We ran Stillinger-Weber (force field) on Cd₂HgZnSe₄ in #160 and found that its bulk modulus is 56 GPa.
When Ag₂HgSiSTe₃ in #8 is calculated with r²SCAN, the V/N is 29.4 A^3/atom.
When Sr₂V₂O₇ in #12 is calculated with r²SCAN, the calculated density is 3.573 g/cm³, the average nearest-neighbor distance is 1.843 Å, the unit-cell parameter a is 7.606 Å, the lattice parameter b is 9.710 Å, the cell parameter along the c axis is 4.994 Å and the lattice angle β of the conventional cell is 101.3 °.
When BeMg₄S₅ in #119 is calculated with r²SCAN, the lowest q = 0 optical phonon frequency ν_opt (minus sign if imaginary) is 78.69 1/cm, the one-third of the trace of the high-frequency dielectric tensor is 3.979, the zero-frequency electronic refractive index (directional average) is 1.995 and the ne − no is -0.012.
We ran r2SCAN+D3(BJ)-ATM on MgSiS₃ in #148 (remark: doubtful: it includes the strain energy of another functional's geometry) and found that its ΔHf is -1.06 eV/atom.
We ran PBEsol+SOC on Fr2MoCuI6 in Fm-3m (remark: not the ground state) and found that its maximum spin magnetic moment on a single atom is 2.415 μB and its highest atom-resolved orbital moment mL in absolute value is 0.003 μB.
We ran HSE06+BSE on H4NF in P-43m (+4.5% shear strain between [110] and [001]) and found that its binding energy of the lowest zero-momentum exciton is 1.089 eV, its excitation energy of the lowest-lying bright excitonic state is 7.465 eV and its n at 589 nm including e–h interaction is 1.613. In the lab, unstrained H4NF (solid, P63mc) shows a refractive index of 1.315 (at 589 nm).
We ran HSE on Mg₂Zn₂S₃Te in #160 (ε_biax = +1.5% in the (0001) plane) and found that its theoretical smallest valence-to-conduction band gap at the same k-point is 1.318 eV, its strain energy Es is 3.524 meV per atom and its mean biaxial stress (tension positive) is 1.560 GPa.
When ZrCoSi in #129 is calculated with r²SCAN, the V/N is 14.9 A^3/atom.
When SiGeSb in #164 is calculated with HSE, the theoretical band-gap energy is 0.00 eV.
When Mg₂Zn₃S₅ in #160 (under +2.25% shear between [11̄00] and [112̄0]) is calculated with r²SCAN, the strain energy Es is 0.934 meV per atom and the shearing stress is 0.640 GPa.
When CaCu₂SiS₄ in #121 is calculated with mBJ, the orientationally averaged effective hole mass (harmonic average) is 1.183 m0.